DFT results

compound  space group  system  functional  remark  result
Cs2MnF5  P4/mmm  Zn substituting for Mn, 1 in 4  PBEsol+U  not the ground state  total spin moment per cell 11 μ_B; largest on-site spin moment 3.587 μ_B
24R-SiC  R3m  Li substituting for Si (site 4 of 8), 3.12% Li  r²SCAN  -  total spin moment per cell 2.987 μ_B; largest on-site spin moment 0.432 μ_B
NiBF5  C2/c, No. 15  -  r²SCAN  -  total spin moment per cell 8 μ_B; largest on-site spin moment 1.767 μ_B
Cd3BeS4  P-43m, No. 215  S-site Bi, 1 in 16  LMBJ  -  total spin moment per cell 1 μ_B; largest on-site spin moment 0.337 μ_B
H4MnAs3NS6  R3, No. 146  N-site C, 1 in 4  GGA-PBEsol  -  total spin moment per cell 19 μ_B; largest on-site spin moment 4.144 μ_B
CuAu-ordered InCuS2  P-4m2, No. 115  In-site Se, 1 in 8  GGA-PBEsol  -  total spin moment per cell 0.968 μ_B; largest on-site spin moment 0.166 μ_B
Al2GaB2N5  Imm2, No. 44  Ga-site Zn, 1 in 5  mTASK  -  total spin moment per cell 0.997 μ_B; largest on-site spin moment 0.303 μ_B
AlInSc4N6  Pmm2, No. 25  N-site C (site 1 of 6), 1 in 24  GGA-PBEsol  doubtful  total spin moment per cell 0.498 μ_B; largest on-site spin moment 0.141 μ_B
NiCoIr2  I4/mmm, No. 139  Co-site Zn, 20% Zn  rev-vdW-DF2  doubtful  total spin moment per cell 1.018 μ_B
AlBN2  P-4m2  neutral N vacancy (next to 2 Al and 2 B), 32-atom cell  LMBJ  doubtful  total spin moment per cell 0.500 μ_B; largest on-site spin moment 0.121 μ_B
Zn5Cd2BeTe8  R3m, No. 160  neutral Te antisite on the Cd site (site 2 of 2), 48-atom cell  GGA-PBEsol  -  total spin moment per cell 2 μ_B; largest on-site spin moment 0.604 μ_B
AlRbPH  P63mc, No. 186  P-site Si, 1 in 18  r2SCAN+rVV10  -  total spin moment per cell 1 μ_B; largest on-site spin moment 0.335 μ_B
Co3Se4O10Cl2  C2/m, No. 12  Co-site Ga (site 1 of 2), 1 in 6  r²SCAN  -  total spin moment per cell 14 μ_B; largest on-site spin moment 2.586 μ_B
BiGaO3  P21/c  neutral Ga vacancy, 40-atom cell  AM05  -  total spin moment per cell 1 μ_B; largest on-site spin moment 0.161 μ_B
α-As2Te3  C2/m  W substituting for As (6-fold site), 1 in 12  rVV10  -  total spin moment per cell 2.999 μ_B; largest on-site spin moment 1.645 μ_B
PrFe4As12  Im-3  neutral As vacancy, 34-atom cell  GGA-PBEsol  doubtful  total spin moment per cell 3.889 μ_B; largest on-site spin moment 1.985 μ_B
gamma-TeO2  P212121, No. 19  O-site H (next to 1 Te), 1 in 16  LAK  -  total spin moment per cell 1 μ_B; largest on-site spin moment 0.298 μ_B
ordered Hf0.5Zr0.5O2  I41md, No. 109  Hf-site Sc, 1 in 4  SCAN+rVV10  -  total spin moment per cell 1 μ_B
ordered Ga0.5Al0.5As  P3m1, No. 156  Ga-site Pb (site 1 of 3), 1 in 12  PBEsol+D3(BJ)  doubtful  total spin moment per cell 0.294 μ_B; largest on-site spin moment 0.028 μ_B
Ga2B3N5  Cm  Zn substituting for Ga (site 1 of 2), 1 in 6  r²SCAN  doubtful: the moment doesn't fit the electron count, so bands are partly filled on this k-mesh  total spin moment per cell 0.541 μ_B; largest on-site spin moment 0.132 μ_B
SnZnCu2S4  I-42m, No. 121  Sn-site Ta, 1 in 4  r²SCAN  doubtful: the moment doesn't fit the electron count, so bands are partly filled on this k-mesh  total spin moment per cell 0.715 μ_B; largest on-site spin moment 0.410 μ_B
stannite-type SnCdCu2S4  -  Sn-site Mo, 1 in 5  LDA  doubtful: the moment doesn't fit the electron count, so bands are partly filled on this k-mesh  total spin moment per cell 1.801 μ_B; largest on-site spin moment 1.248 μ_B
zinc-blende CdSe  F-43m  In substituting for Cd, 1 in 16  LDA  doubtful  total spin moment per cell 0.497 μ_B; largest on-site spin moment 0.059 μ_B
ZnSiO3  Ibam  Mo substituting for Si, 1 in 8  GGA-PBEsol  -  total spin moment per cell 2 μ_B; largest on-site spin moment 0.961 μ_B